{"compound": "rhombohedral Y4P2Te", "space_group": "R-3m, rhombohedral", "method": "r2SCAN+rVV10", "centre of gravity of the occupied Te 5p states with respect to the Fermi energy [eV]": -3.83}
{"compound": "tetragonal BiYTe", "space_group": "I4/mmm, tetragonal", "method": "r2SCAN+rVV10", "centre of gravity of the occupied Te 5s states with respect to the Fermi energy [eV]": -11.05, "n(Te 5p) per atom summed over filled states": 4.6, "centre of gravity of the occupied Te 5p states with respect to the Fermi energy [eV]": -2.67}
{"compound": "tetragonal Co8YLa3P8", "space_group": "P4/mmm, tetragonal", "method": "r2SCAN meta-GGA", "centre of gravity of the occupied Co 3d states with respect to the Fermi energy [eV]": -2.29, "n(P 3p) per atom summed over filled states": 3.7, "centre of gravity of the occupied P 3p states with respect to the Fermi energy [eV]": -4.62}
{"compound": "cubic TaMnBa2S6", "space_group": "Fm-3m, cubic", "method": "r2SCAN meta-GGA", "centre of gravity of the occupied S 3p states with respect to the Fermi energy [eV]": -2.53}
{"compound": "cubic ordered InSb0.75As0.25", "space_group": "P-43m, cubic", "method": "r2SCAN+rVV10", "centre of gravity of the occupied Sb 5p states with respect to the Fermi energy [eV]": -2.48, "n(As 4s) per atom summed over filled states": 1.5, "centre of gravity of the occupied As 4s states with respect to the Fermi energy [eV]": -10.92, "n(As 4p) per atom summed over filled states": 3.7, "centre of gravity of the occupied As 4p states with respect to the Fermi energy [eV]": -2.85}
{"compound": "Na3CeMn2Se6", "space_group": "C2/m", "method": "r2SCAN meta-GGA", "centre of gravity of the occupied Se 4p states with respect to the Fermi energy [eV]": -2.45}
{"compound": "monoclinic La4PTeS2", "space_group": "P2/m, monoclinic", "method": "r2SCAN+rVV10", "centre of gravity of the occupied Te 5s states with respect to the Fermi energy [eV]": -12.05, "n(Te 5p) per atom summed over filled states": 4.3, "centre of gravity of the occupied Te 5p states with respect to the Fermi energy [eV]": -3.77, "n(S 3p) per atom summed over filled states": 4.5, "centre of gravity of the occupied S 3p states with respect to the Fermi energy [eV]": -4.49}
{"compound": "orthorhombic IrSnAuSe3", "space_group": "Cmcm, orthorhombic", "method": "r2SCAN meta-GGA", "centre of gravity of the occupied Ir 5d states with respect to the Fermi energy [eV]": -2.90, "n(Se 4p) per atom summed over filled states": 4.4, "centre of gravity of the occupied Se 4p states with respect to the Fermi energy [eV]": -3.75}
{"compound": "monoclinic V4Hf2Ge3C3", "space_group": "C2/c, monoclinic", "method": "r2SCAN meta-GGA", "centre of gravity of the occupied Ge 4p states with respect to the Fermi energy [eV]": -3.82, "n(C 2p) per atom summed over filled states": 3.3, "centre of gravity of the occupied C 2p states with respect to the Fermi energy [eV]": -4.34}
{"compound": "trigonal TiHfCSb", "space_group": "P-3m1, trigonal", "method": "r2SCAN meta-GGA", "centre of gravity of the occupied Sb 5s states with respect to the Fermi energy [eV]": -10.03, "n(Sb 5p) per atom summed over filled states": 3.5, "centre of gravity of the occupied Sb 5p states with respect to the Fermi energy [eV]": -3.70}
{"compound": "rhombohedral RhLaP2", "space_group": "R-3m, rhombohedral", "method": "r2SCAN meta-GGA", "centre of gravity of the occupied P 3p states with respect to the Fermi energy [eV]": -4.01}
{"compound": "monoclinic CuCeSrSe4", "space_group": "P21/m, monoclinic", "method": "r2SCAN+rVV10", "centre of gravity of the occupied Se 4p states with respect to the Fermi energy [eV]": -2.67}
{"compound": "orthorhombic USe2Br", "space_group": "Cmcm, orthorhombic", "method": "r2SCAN+rVV10", "centre of gravity of the occupied Br 4p states with respect to the Fermi energy [eV]": -3.38}
{"compound": "orthorhombic HfCuBa2S5", "space_group": "Cmc21, orthorhombic", "method": "r2SCAN+rVV10", "centre of gravity of the occupied S 3p states with respect to the Fermi energy [eV]": -2.42}
{"compound": "La6BiAs3P2", "space_group": "C2/m", "method": "r2SCAN+rVV10", "centre of gravity of the occupied P 3p states with respect to the Fermi energy [eV]": -1.74}
{"compound": "orthorhombic SnLa4CSb", "space_group": "Cmcm, orthorhombic", "method": "r2SCAN meta-GGA", "centre of gravity of the occupied Sn 5p states with respect to the Fermi energy [eV]": -1.61, "n(C 2p) per atom summed over filled states": 3.0, "centre of gravity of the occupied C 2p states with respect to the Fermi energy [eV]": -2.06, "n(Sb 5s) per atom summed over filled states": 1.6, "centre of gravity of the occupied Sb 5s states with respect to the Fermi energy [eV]": -9.36, "n(Sb 5p) per atom summed over filled states": 3.8}
{"compound": "hexagonal In3Te", "space_group": "P63/mmc, hexagonal", "method": "r2SCAN+rVV10", "centre of gravity of the occupied Te 5p states with respect to the Fermi energy [eV]": -2.98}
{"compound": "Sn2AsP", "space_group": "Amm2", "method": "r2SCAN meta-GGA", "centre of gravity of the occupied As 4p states with respect to the Fermi energy [eV]": -3.52, "n(P 3p) per atom summed over filled states": 3.7, "centre of gravity of the occupied P 3p states with respect to the Fermi energy [eV]": -3.40}
{"compound": "cubic InCoSb", "space_group": "F-43m, cubic", "method": "r2SCAN meta-GGA", "centre of gravity of the occupied Sb 5s states with respect to the Fermi energy [eV]": -9.78, "n(Sb 5p) per atom summed over filled states": 3.3, "centre of gravity of the occupied Sb 5p states with respect to the Fermi energy [eV]": -3.86}
{"compound": "hexagonal Y2CTe", "space_group": "P63/mmc, hexagonal", "method": "r2SCAN meta-GGA", "centre of gravity of the occupied Te 5p states with respect to the Fermi energy [eV]": -3.06}
{"compound": "tetragonal Bi4NiPa2", "space_group": "P-4m2, tetragonal", "method": "r2SCAN+rVV10", "centre of gravity of the occupied Bi 6s states with respect to the Fermi energy [eV]": -11.16, "n(Bi 6p) per atom summed over filled states": 3.2, "centre of gravity of the occupied Bi 6p states with respect to the Fermi energy [eV]": -2.95}
{"compound": "Y8GeTe4Se3", "space_group": "R-3m", "method": "r2SCAN+rVV10", "centre of gravity of the occupied Te 5s states with respect to the Fermi energy [eV]": -12.62, "n(Te 5p) per atom summed over filled states": 4.6, "centre of gravity of the occupied Te 5p states with respect to the Fermi energy [eV]": -4.23, "n(Se 4p) per atom summed over filled states": 4.6, "centre of gravity of the occupied Se 4p states with respect to the Fermi energy [eV]": -5.30}
{"compound": "cubic NpAg3Rb4Br12", "space_group": "Im-3m, cubic", "method": "r2SCAN+U", "centre of gravity of the occupied Np 5f states with respect to the Fermi energy [eV]": -2.12, "n(Br 4p) per atom summed over filled states": 5.5, "centre of gravity of the occupied Br 4p states with respect to the Fermi energy [eV]": -2.46}
{"compound": "monoclinic PdYBaSe3", "space_group": "P21/m, monoclinic", "method": "r2SCAN+rVV10", "centre of gravity of the occupied Se 4p states with respect to the Fermi energy [eV]": -2.82}
{"compound": "monoclinic Cu3AsSe2S2", "space_group": "C2, monoclinic", "method": "r2SCAN meta-GGA", "centre of gravity of the occupied Se 4p states with respect to the Fermi energy [eV]": -3.86, "n(S 3p) per atom summed over filled states": 4.7, "centre of gravity of the occupied S 3p states with respect to the Fermi energy [eV]": -4.54}
{"compound": "permingeatite (Cu3SbSe4)", "method": "r2SCAN meta-GGA", "centre of gravity of the occupied Se 4p states with respect to the Fermi energy [eV]": -3.86}
{"compound": "monoclinic IrLa6S5", "space_group": "C2/m, monoclinic", "method": "r2SCAN+rVV10", "centre of gravity of the occupied S 3p states with respect to the Fermi energy [eV]": -4.35}
{"compound": "monoclinic Bi2La6PTe3", "space_group": "C2/m, monoclinic", "method": "r2SCAN+rVV10", "centre of gravity of the occupied Bi 6p states with respect to the Fermi energy [eV]": -2.24, "n(P 3p) per atom summed over filled states": 3.8, "centre of gravity of the occupied P 3p states with respect to the Fermi energy [eV]": -2.71, "n(Te 5s) per atom summed over filled states": 1.6, "centre of gravity of the occupied Te 5s states with respect to the Fermi energy [eV]": -11.96, "n(Te 5p) per atom summed over filled states": 4.4}
{"compound": "monoclinic MnSbSe4", "space_group": "P2/m, monoclinic", "method": "r2SCAN+rVV10", "centre of gravity of the occupied Se 4p states with respect to the Fermi energy [eV]": -3.10}
{"compound": "orthorhombic Ga2K3Sb2", "space_group": "Immm, orthorhombic", "method": "r2SCAN+rVV10", "centre of gravity of the occupied Sb 5s states with respect to the Fermi energy [eV]": -9.25, "n(Sb 5p) per atom summed over filled states": 4.0, "centre of gravity of the occupied Sb 5p states with respect to the Fermi energy [eV]": -2.23}
{"compound": "Y6GeP2S3", "space_group": "C2/m", "method": "r2SCAN meta-GGA", "centre of gravity of the occupied P 3p states with respect to the Fermi energy [eV]": -3.28, "n(S 3p) per atom summed over filled states": 4.7, "centre of gravity of the occupied S 3p states with respect to the Fermi energy [eV]": -5.04}
{"compound": "orthorhombic SnAgGe2Se4", "space_group": "Fmm2, orthorhombic", "method": "r2SCAN meta-GGA", "centre of gravity of the occupied Ge 4s states with respect to the Fermi energy [eV]": -7.25, "n(Ge 4p) per atom summed over filled states": 2.0, "n(Se 4p) per atom summed over filled states": 4.5, "centre of gravity of the occupied Se 4p states with respect to the Fermi energy [eV]": -3.30}